Simulation summary

rev-vdW-DF2 gives solid Li2(diglyme)(hfac)2(H2O) (crystalline molecular solid, P-1, 2 formula units per primitive unit cell, crystallographic disorder removed in the model) a lowest optical phonon frequency at Γ of 16 1/cm.